DFT results

antimonyl bromide (P4/nmm), +3% biaxial strain in the (001) plane; HSE06+D3; average volume per atom: 20.7 Å³/atom
Pb2CdS2Se (C2/m); HSE; calculated band gap E_g: 1.01 eV
Cd2InVAs4 (I-4); GGA-PBEsol; compression modulus: 60 GPa
Ruddlesden-Popper dibarium stannate (I4/mmm); HSE; elastic stiffness constant C33: 193.0 GPa; elastic stiffness constant C44: 46.16 GPa; Hill-averaged Poisson ratio: 0.279; polycrystalline longitudinal sound velocity: 5.274 km s⁻¹; transverse sound velocity v_t of the polycrystalline aggregate: 2.921 km s⁻¹; Debye temperature derived from elastic moduli: 381.8 K
antifluorite dipotassium hexachlororhenate (Fm-3m); r²SCAN (remark: not the ground state); heat of formation: -1.55 eV per atom; vs lab value: formation enthalpy -1333 kJ/mol
Ti5Ir7 (P-3m1); SevenNet-l3i5 (machine-learned potential); frequency of the lowest Γ-point optical mode (negative values denote imaginary frequencies): -53.28 cm^-1
Ti2V3Mo (R-3m); HSE (remark: without LO-TO splitting); highest-frequency Γ mode without LO–TO splitting: 355 cm^-1
NaLiPb2S3 (Cm); r²SCAN; average volume per atom: 26.1 Å³/atom
MnCo (Cmmm); LDA+SOC (remark: not the ground state); density of states N(E) averaged over approximately E_F ± 0.2 eV: 1.714 states/eV per atom; maximum atom-resolved spin moment: 0.011 μB
calcium dicarbide (I4/mmm), -3.6% biaxial strain in the (110) plane; PET-OMAD-S (machine-learned potential); energy relative to the unstrained structure: 27.61 meV per atom; average in-plane stress (tensile positive): -8.738 GPa
Ti2NbPt (Ama2); HSE; average volume per atom: 16.2 Å³/atom
TiPtAl2 (P4/mmm); PET-OMat-S (machine-learned potential); modulus of rigidity (Hill average): 52.12 GPa; Hill Young's modulus E_H: 138.0 GPa; elastic stiffness constant C11: 178.0 GPa; elastic stiffness constant C12: 98.81 GPa; elastic stiffness constant C13: 117.9 GPa; elastic stiffness constant C33: 153.1 GPa
C14H8Se2 (P21/c); r2SCAN+D3(BJ); modulus of rigidity (Hill average): 4.93 GPa; Hill Young's modulus E_H: 12.84 GPa; Hill-averaged Poisson ratio: 0.302
ZnGd3O (R-3m); r²SCAN; density of states N(E) averaged over approximately E_F ± 0.4 eV: 0.650 states/eV per atom; modulus of rigidity (Hill average): 46.95 GPa; Hill Young's modulus E_H: 117.8 GPa; elastic stiffness constant C11: 139.3 GPa; elastic stiffness constant C12: 48.80 GPa; elastic stiffness constant C13: 52.58 GPa
Lu2GeBr2 (P-3m1); PET-OMAD-S+D3(BJ) (machine-learned potential); average volume per atom: 24.8 Å³/atom
CsO2Cl (Cmcm), -3% biaxial strain in the (100) plane; GLLB-SC (remark: doubtful: the differences between the cells may be largely numerical noise or rounding); hole conductivity effective mass (directional harmonic mean): 2.582 m₀
NbMoWReSe8 (Pmm2), +1.5% biaxial strain in the (010) plane; rVV10; density of states N(E) averaged over approximately E_F ± 0.4 eV: 0.465 states/eV per atom; energy relative to the unstrained structure: 5.013 meV per atom; average in-plane stress (tensile positive): 2.523 GPa
Ba2In7Sn (P-4m2); PET-OMat-S (machine-learned potential); frequency of the lowest Γ-point optical mode (negative values denote imaginary frequencies): 11.01 cm^-1
Ta3WAs4 (Cc); TPSS (remark: doubtful: it includes the strain energy of another functional's geometry); heat of formation: -0.36 eV per atom
La3Al4Ge2 (C2/m); GGA-PBEsol; heat of formation: -0.64 eV per atom
ordered Cs1.5Na0.5PdH2 (Amm2); PET-MAD-S 1.6+D3(BJ) (machine-learned potential); heat of formation: -0.22 eV per atom
TaNiCo4 (F-43m), on the lattice of TaIrCo4; HSE; calculated band gap E_g: 0.00 eV
silver(II) hexafluoroantimonate (P-1); GAM (remark: doubtful: the average over energy may be far from the value at the Fermi level itself, and can even change the other way); density of states N(E) averaged over approximately E_F ± 0.4 eV: 0.256 states/eV per atom
Pt2AuSn4 (R-3m), +2% biaxial strain in the (0001) plane; r²SCAN; length of lattice vector a: 4.489 Å; length of lattice vector c: 27.33 Å; mass per unit volume: 11.09 g/cm^3; average nearest-neighbour interatomic distance: 2.779 Å; shortest Sn nearest-neighbour distance: 2.732 Å; maximum first-shell Sn–neighbour separation r_max: 2.979 Å
Ca2CdTe3 (Immm); PET-OMAD-S (machine-learned potential); heat of formation: -1.15 eV per atom
LaCoZn6 (P4/mmm); GGA-PBEsol (remark: not the ground state; doubtful); magnetization M: 0.11 μB per atom
antifluorite magnesium methanide, +2% uniaxial strain along [111]; GLLB-SC; calculated band gap E_g: 1.88 eV
NiPdSi (P4/nmm); SevenNet-0 (machine-learned potential); frequency of the lowest Γ-point optical mode (negative values denote imaginary frequencies): 97.93 cm^-1
Cu3Au-type PtNi3, +3.6% shear strain between [110] and [001]; optB86b-vdW+SOC; calculated band gap E_g: 0.00 eV
Pt5Mn (P4/mmm); PET-OMat-S (machine-learned potential) (remark: not the ground state); frequency of the lowest Γ-point optical mode (negative values denote imaginary frequencies): 49.18 cm^-1
RbK2P (Pm-3m); r2SCAN+SOC (remark: doubtful: it includes the strain energy of another functional's geometry); heat of formation: -0.08 eV per atom
InTa3Bi5 (P6/mmm); WC (remark: doubtful); density of states N(E) averaged over approximately E_F ± 0.2 eV: 0.541 states/eV per atom